Simulation summary

r2SCAN+rVV10 gives a free-standing (001) film of 4 cation layers cut from α-PbO2-type (Pbcn) SnO2 (indexed on a 4.7 × 5.7 × 5.2 Å cell, bare) (remark: the same calculation in HSE06 missed its lab check; it may have no barrier to the lower form; only metastable; the k-mesh can miss a band edge) an ionisation energy (from the bulk band edge, mean of both faces) of 8.47 eV.

one-shot HSE06 on r2SCAN+rVV10 orbitals and geometries gives a substrate-free Hf$_{0.5}$Zr$_{0.5}$O$_{2}$ film 8 cation layers thick, cut parallel to the (111) plane of the non-polar Pbcn crystal (indexed on a 4.9 × 5.7 × 5.2 Å cell, Hf and Zr in alternate planes, bare) (remark: not checked against measurements; it may have no barrier to the lower form; only metastable; the k-mesh can miss a band edge) an ionisation energy (face with the higher vacuum level) of 7.78 eV, an ionisation energy (face with the lower vacuum level) of 7.53 eV, an electron affinity (face with the higher vacuum level) of 2.42 eV, an electron affinity (face with the lower vacuum level) of 2.17 eV and a computed band gap (counting any surface states) of 5.36 eV.

one-shot HSE06 on r2SCAN+rVV10 orbitals and geometries gives a free-standing (111) slab of monoclinic (P21/c) Hf$_{0.5}$Zr$_{0.5}$O$_{2}$ with 6 cation layers (Hf and Zr in alternate planes, bare, doped with 1 Sr for Hf and 1 O vacancy per 49 Å² cell, dopants in the outermost cation layer) (remark: not checked against measurements; the k-mesh can miss a band edge) an ionisation energy (face near the dopants) of 7.38 eV, an ionisation energy (far face) of 7.83 eV, an electron affinity (face near the dopants) of 2.00 eV, an electron affinity (far face) of 2.46 eV and a computed band gap (counting any surface states) of 5.38 eV.

one-shot HSE06 on r2SCAN+rVV10 orbitals and geometries gives a freestanding ZrO$_{2}$ membrane with (010) faces and 6 cation layers, derived from the polar oIII polymorph (Pca2_1) (polar axis c, 2×1 cell, bare, doped with 1 Si for Zr per 54 Å² cell, dopants in the middle layers) (remark: not checked against measurements; the k-mesh can miss a band edge) an ionisation energy (face with the higher vacuum level) of 8.81 eV, an ionisation energy (face with the lower vacuum level) of 8.72 eV, an electron affinity (face with the higher vacuum level) of 3.86 eV, an electron affinity (face with the lower vacuum level) of 3.77 eV and a computed band gap (counting any surface states) of 4.95 eV.

r2SCAN+rVV10 predicts that a freestanding ZrO$_{2}$ membrane with (001) faces and 3 cation layers, derived from the polar oIII polymorph (Pca2_1) (polar axis c, bare) (remark: the same calculation in HSE06 missed its lab check; it may have no barrier to the lower form; only metastable; the k-mesh can miss a band edge) has an ionisation energy (from the bulk band edge, polarization's positive face) of 6.29 eV and an ionisation energy (from the bulk band edge, polarization's negative face) of 8.54 eV.

r2SCAN+rVV10 predicts that a free-standing (001) slab of monoclinic (P21/c) ZrO$_{2}$ with 6 cation layers (2×1 cell, bare, doped with 2 Lu for Zr and 1 O vacancy per 54 Å² cell, dopants in the second cation layer) (remark: not checked against measurements; includes a move of the O vacancy to the surface; the k-mesh can miss a band edge; 4f levels left out) has an ionisation energy (face near the dopants) of 6.68 eV, an ionisation energy (far face) of 8.11 eV, an electron affinity (face near the dopants) of 2.60 eV, an electron affinity (far face) of 4.02 eV and a computed band gap (counting any surface states) of 4.08 eV.

r2SCAN+rVV10 predicts that a free-standing (-111) film of 6 cation layers cut from monoclinic (P21/c) Hf0.5Zr0.5O2 (Hf and Zr in alternate planes, 2×1 cell, bare, doped with 1 Si for Hf per 88 Å² cell, dopants in the middle layers) (remark: not checked against measurements; the k-mesh can miss a band edge) has an ionisation energy (face with the higher vacuum level) of 6.83 eV, an ionisation energy (face with the lower vacuum level) of 6.63 eV, an electron affinity (face with the higher vacuum level) of 3.06 eV, an electron affinity (face with the lower vacuum level) of 2.86 eV and a computed band gap (counting any surface states) of 3.77 eV.

r2SCAN+rVV10 gives free-standing wz-AlN(0001) (bulk space group P6_3mc, thickness of 7 cation layers) (2×2 cell, with 3 × (OH⁻ added on the positive face and H⁺ added on the negative face), doped with 1 In for Al per 33 Å² cell, dopants in the middle layers) (remark: not checked against measurements; sensitive to the arrangement of H; the k-mesh can miss a band edge) an ionisation energy (polarization's positive face) of 5.38 eV, an ionisation energy (polarization's negative face) of 3.74 eV, an electron affinity (polarization's positive face) of 2.43 eV, an electron affinity (polarization's negative face) of 0.79 eV and a computed band gap (counting any surface states) of 2.95 eV.

r2SCAN+rVV10 predicts that a substrate-free ZrO$_{2}$ film 6 cation layers thick, cut parallel to the (101) plane of the tetragonal P42/nmc crystal (indexed on a 3.6 × 3.6 × 5.2 Å cell, bare, doped with 1 Ba for Zr and 1 O vacancy per 45 Å² cell, dopants in the second cation layer) (remark: not checked against measurements; the k-mesh can miss a band edge) has an ionisation energy (face near the dopants) of 6.59 eV, an ionisation energy (far face) of 7.16 eV, an electron affinity (face near the dopants) of 2.51 eV, an electron affinity (far face) of 3.07 eV and a computed band gap (counting any surface states) of 4.08 eV.

r2SCAN+rVV10 gives an isolated TiO$_{2}$(101) slab of 6 cation layers cleaved from bulk anatase (I41/amd) (2×1 cell, bare, doped with 2 Dy for Ti and 1 O vacancy per 39 Å² cell, dopants in the outermost cation layer) (remark: not checked against measurements; the k-mesh can miss a band edge; 4f levels left out) an ionisation energy (face near the dopants) of 6.46 eV, an ionisation energy (far face) of 7.69 eV, an electron affinity (face near the dopants) of 3.82 eV, an electron affinity (far face) of 5.05 eV and a computed band gap (counting any surface states) of 2.64 eV.

r2SCAN+rVV10 predicts that an unsupported (11$\bar{2}$0) slab of corundum-type α-Ga$_{2}$O$_{3}$ (space group R$\bar{3}$c) containing 10 cation layers (indexed on a 5.0 × 5.0 × 13.4 Å cell, bare) (remark: not checked against measurements; the k-mesh can miss a band edge) has an ionisation energy (mean of both faces) of 7.44 eV, an electron affinity (mean of both faces) of 4.95 eV and a computed band gap (counting any surface states) of 2.49 eV.

r2SCAN+rVV10 predicts that an unsupported (210) thin film of brookite-phase TiO$_{2}$ with 4 cation layers (indexed on a 9.2 × 5.4 × 5.1 Å cell, with 4 HF taken up on each face per 73 Å² cell) (remark: not checked against measurements; sensitive to the arrangement of H; the k-mesh can miss a band edge) has an ionisation energy (mean of both faces) of 7.84 eV, an electron affinity (mean of both faces) of 4.89 eV and a computed band gap (counting any surface states) of 2.95 eV.